{"formula": "tetragonal RuGe₂", "sg": "I4/mcm", "xc": "DFT-HSE06", "electronic density of states near the Fermi level (within about 0.4 eV) [states/eV per atom]": 0.377, "Voigt–Reuss–Hill shear modulus [GPa]": 86.16, "E_VRH [GPa]": 222.8, "C11 [GPa]": 307.7, "C12 [GPa]": 125.5, "C13 [GPa]": 106.0}